Task: estimate the LAK on r2SCAN geometries result for an O atom (bonded to 1 Ga and 2 Zn at 1.82 to 1.96 Å) in low-density non-crystalline InGaZnO₄ (mass density 4.75 g/cm³) (defect-free, quenched sample 5) (remark: such values missed their lab check; a learned potential made the glass).
Answer: quadrupole coupling C_Q of ¹⁷O -4.69 MHz